Task: estimate the transition-state theory on rev-vdW-DF2//r2SCAN+rVV10 (no better than guessing on published processes) result for the initial uptake of bis(ethylcyclopentadienyl)ruthenium after the inhibitor 3-hexyne (100 Pa; a full layer wherever it stays) on bare Co(0001) versus methylated amorphous SiO2 (a model of SiOCH), with 2.8 Si-CH3 and 1.4 OH per nm² (precursor at 10 Pa) (remark: this method missed its lab check on sticking probabilities; first steps on ideal surfaces, not a film's selectivity; one patch of a glass that a learned potential made; the limits are for a further step that takes 1 s or no time; the slab may have a lower form; this approach missed its lab check on selectivity; uptake on Co(0001) is rough; uptake on SiOCH may be too high).
Answer: lower limit of log10 of the uptake-rate ratio Co(0001)/SiOCH at 150 °C -3.0 and log10(uptake rate on Co(0001) / uptake rate on SiOCH) at 150 °C, upper limit -0.1